MgB4 (space group Pnma) / the study of doping limits (r2SCAN, against HSE06's band edges) / CBM energy minus n-type Fermi-level pinning energy: 0.14 eV / p-type doping limit relative to the valence band maximum: -1.90 eV
ilmenite-type ZnTiO3 (space group R-3), start: r²SCAN / G0W0@r2SCAN / minimum over k of Ec(k) − Ev(k) in r2SCAN-based G0W0: 5.18 eV / ΔEg (direct minus fundamental, G0W0 from r²SCAN): 0.02 eV [measured: band gap 3.1 eV]
zinc-blende BeSe (space group F-43m) / hybrid DFT (HSE06) / computed smallest direct gap: 5.44 eV / computed Eg^SOC: 3.32 eV [measured: smallest direct gap 5.5 eV (zincblende, direct gap at zone centre), band gap 4.2 eV]
Ca2AlF7 (space group Pnma) / r2SCAN+U ΔSCF / Ce³⁺ Stokes shift: 0.15 eV
Ga3PSe3 (space group Pmn21) / the study of doping limits (r2SCAN, against HSE06's band edges) / CBM energy minus n-type Fermi-level pinning energy: 0.37 eV / p-type doping limit relative to the valence band maximum: -0.20 eV
RbPtSi (space group Pnma), neutral Pt vacancy (VPt) / DFT (r2SCAN) / vacancy-induced Δμ_tot: 0.00 Bohr magnetons
Pt9Ag17Si (space group R3m), (10-14)-oriented surface / DFT (r2SCAN) / surface energy σ: 1.3 J/m2
TiIr3Al2 (space group P4/mmm), (116)-oriented surface / DFT (r2SCAN) / surface energy σ: 2.5 J/m2
chalcopyrite CuAlTe2, neutral Cu vacancy (VCu), in the copper-rich limit / DFT (r2SCAN) / defect formation energy: 0.2 eV
hexagonal SrNiO3 (space group P63/mmc) / r2SCAN+U / volume: 12 A^3/atom
Rh4GeSb3 (space group Pm) / DFT (r2SCAN) / bulk modulus B: 153 GPa
LaCoAl4 (space group Pmma), (001)-oriented surface, non-spin-polarized / DFT (r2SCAN) / surface energy σ: 1.2 J/m2
NdCrO4 (space group I41/amd) / hybrid DFT (HSE06) / heat of formation: -2.5 eV/atom
Hf2CoPd (space group Fm-3m), (110)-oriented surface / RPBE / E_ads of CO (RPBE): -1.84 eV
NbFe7Co24 (space group Pm-3m) / DFT (r2SCAN) / calculated density: 8.76 g/cm³ / energy above the convex hull of competing phases: 108 meV per atom / E_coh: 4.76 eV/atom / density of states at the Fermi energy: 0.58 per eV per atom
CuSc5Se4 (space group I4/m), neutral Se vacancy (VSe), in the selenium-rich limit / DFT (r2SCAN) / defect formation energy: 4.5 eV